Ti2NCl2 [R-3m]; rev-vdW-DF2; heat of formation -1.86 eV per atom
LaZrN2 [P63/mmc]; r2SCAN+rVV10; heat of formation -1.83 eV per atom
BiNbS2 [P63/mmc]; PBEsol; heat of formation -0.92 eV per atom
BiCuSe2 [Pnma]; r2SCAN+rVV10; heat of formation -0.31 eV per atom; vs expt.: BiCuSe2 (phase not stated): formation enthalpy = -105.9 kJ/mol (298 K, EMF)